First-principles data

DFT (r2SCAN) gives Ca4SbAs [P4/mmm] a volume per atom of 30.8 Å³/atom.
DFT (r2SCAN) gives rhombohedral Cu$_{2}$Ge$_{2}$STe$_{3}$ [R3m, No. 160] a volume per atom of 21.4 Å³/atom.
r²SCAN+SOC predicts that Mg₃AuN (magnesium gold nitride) [#221] has a volume per atom of 15.0 Å³/atom.
PET-MAD-S 1.6 (machine-learned potential) gives monoclinic Ca$_{4}$Cu$_{3}$AuGa$_{2}$ [Cm, No. 8] (under biaxial strain of +2% in the (001) plane) a volume per atom of 21.8 Å³/atom.
hybrid DFT (HSE06) gives cubic NbAgCo$_{4}$ [F$\bar{4}$3m, No. 216] (remark: doubtful) a volume per atom of 13.8 Å³/atom.
DFT (LDA) gives Sc2SiGeSe6 [R3] (-4.5% biaxial strain in the (0001) plane) a volume per atom of 21.6 Å³/atom.
PET-OMat-S+D3(BJ) (machine-learned potential) predicts that RbCdSbBr3Cl3 [P1] (remark: doubtful: it relaxed to a cell whose proportions differ from the given one's by over 8%) has a volume per atom of 33.3 Å³/atom.
vdW-DF-C09 gives cubic YSeCl [F$\bar{4}$3m, No. 216] a volume per atom of 24.8 Å³/atom.
DFT (LDA) predicts that SrTe [P63/mmc] (at 3 GPa) has a volume per atom of 33.0 Å³/atom.
r²SCAN-L predicts that MgCd3Te4 [P-43m] has a volume per atom of 35.0 Å³/atom.
DFT-PBEsol predicts that monoclinic Ca$_{2}$Hf$_{3}$O$_{8}$ [C2/m, No. 12] has a volume per atom of 13.9 Å³/atom.
PET-OMAD-S (machine-learned potential) predicts that orthorhombic Cs$_{2}$PtS$_{2}$ [Immm, No. 71] has a volume per atom of 27.9 Å³/atom.